Computed values

## acac(ads) + CH3OH(ads) → Hacac(ads) + CH3O(ads) on Rh(100), Hacac: acetylacetone (enol), acac: acetylacetonate
harmonic transition-state theory on rev-vdW-DF2 results
remark: this method missed its lab check on barriers; close to its periodic image, so may depend on the cell's size
log10 of the site-normalized backward rate constant in s⁻¹ at unit coverages, 300 °C: 9.5